According to optB88-vdW on rev-vdW-DF2 geometries, an ordered monolayer of the thiol C2H6S (R-SH → RS* + ½ H2, R = ethyl) on bare Cu(100) (4.51 molecules per nm², 2 per cell) (remark: not checked against measurements; without the metal adatoms that real thiolates bind) has a reaction energy per molecule relative to the uncoated surface and gas-phase molecules (negative = favorable) of -1.57 eV.